[DFT (PBEsol)] Ca1 Fe4 La3 O12 (Pm), neutral O vacancy (V_O) (site 7 of 8), 40-atom simulation cell, with respect to the elemental phases (remark: doubtful): formation energy = 3.56 eV
[r2SCAN+rVV10] As4 P1 Se3 Y8 (R-3m), neutral Y vacancy (V_Y) (next to 3 As, 1 P and 2 Se), 32-atom simulation cell, with respect to the elemental phases: formation energy = 3.65 eV
[r2SCAN meta-GGA] C2 In1 Nb4 Ni1 (P-6m2), neutral In on the Nb site (In_Nb) (site 2 of 2), 32-atom simulation cell, with respect to the elemental phases: formation energy = 2.28 eV
[DFT (PBEsol)] YPdTl (P31m), neutral Pd-on-Tl antisite, 27-atom cell, from the pure elements: formation energy = -0.06 eV
[DFT-LDA] Cu2 Hg1 Se2 Si1 Te2 (Fmm2), neutral Si vacancy (V_Si), 32-atom simulation cell, with respect to the elemental phases (remark: doubtful: it includes the strain energy of another functional's geometry): formation energy = 1.96 eV
[rSCAN] Ir1 Pt1 Si1 (F-43m), neutral Si self-interstitial (Si_i), 48-atom simulation cell, with respect to the elemental phases (remark: doubtful: it includes the strain energy of another functional's geometry): formation energy = 0.38 eV
[PET-OMat-S (machine-learned potential)] Cu1 Ni3 (C2/m), neutral Cu on the Ni site (Cu_Ni) (next to 3 Cu and 9 Ni), in the copper-rich limit, using a cell of 36 atoms: formation energy = 0.09 eV
[DFT (PBEsol)] Ag1 Cu1 Ni1 Sn1 (R-3m), neutral Sn vacancy (V_Sn) (next to 2 Cu and 6 Ni), 32-atom simulation cell, with respect to the elemental phases: formation energy = 1.25 eV
[WC] Al3 Ga2 Mg3 Pd1 (P31m), neutral Ga vacancy (V_Ga), 27-atom simulation cell, with respect to the elemental phases (remark: doubtful: it includes the strain energy of another functional's geometry): formation energy = 1.27 eV
[SevenNet-0 (machine-learned potential)] Cu2 Sc1 Si1 (Cmcm), neutral Si on the Cu site (Si_Cu), 32-atom simulation cell, with respect to the elemental phases: formation energy = -0.26 eV
[r2SCAN+SOC] Al5 Cu7 Zr1 (Cm), neutral Zr on the Al site (Zr_Al) (next to 5 Al, 8 Cu and 1 Zr), 26-atom simulation cell, with respect to the elemental phases (remark: doubtful: it includes the strain energy of another functional's geometry): formation energy = 0.89 eV
[r2SCAN+D4] Ba1 Br2 O6 (C2/c), neutral O vacancy (V_O) (site 1 of 3), 36-atom simulation cell, with respect to the elemental phases (remark: doubtful: it includes the strain energy of another functional's geometry): formation energy = 0.81 eV
[DFT-LDA] As2 Bi1 La6 P3 (P-1), neutral As vacancy (V_As), 36-atom simulation cell, with respect to the elemental phases (remark: doubtful: it includes the strain energy of another functional's geometry): formation energy = 3.02 eV
[SevenNet-0 (machine-learned potential)] Al1 B4 N5 (I-4), neutral interstitial O (O_i), 30-atom simulation cell, with respect to the elemental phases: formation energy = 2.74 eV
[HSE06 hybrid DFT] Al2 Ga2 Mg1 (I4/mmm), neutral Mg on the Al site (Mg_Al), 45-atom simulation cell, with respect to the elemental phases (remark: doubtful: it includes the strain energy of another functional's geometry): formation energy = -0.10 eV
[r2SCAN meta-GGA] ordered HgS0.125Te0.875 (Fmm2), neutral Hg self-interstitial (Hg_i), 32-atom simulation cell, with respect to the elemental phases: formation energy = 1.33 eV